At the transition-state theory on r2SCAN+rVV10 level, the reaction Ru(dmbd)(CO)3 → Ru(dmbd)(CO)2* + CO (Ru(dmbd)(CO)3 = tricarbonyl(2,3-dimethylbutadiene)ruthenium) on methylated amorphous SiO2 with 2.8 Si-CH3/nm² and 1.4 OH/nm² (model of SiOCH) (1.45 nm² cell, gas at 10 Pa) (remark: this method missed its lab check on sticking probabilities; one patch of a glass that a learned potential made; the slab may have a lower form) shows a Arrhenius activation energy of the reaction from the adsorbed state (250 °C) of 1.59 eV, a log10 of the prefactor of the reaction from the adsorbed state in s⁻¹ (250 °C) of 13.1, a log10 of the rate constant of the reaction from the adsorbed state in s⁻¹ (250 °C) of -2.2, a log10 of the reverse rate constant in s⁻¹ (250 °C) of 9.4 and a log10 of the reaction probability per collision (250 °C) of -15.3.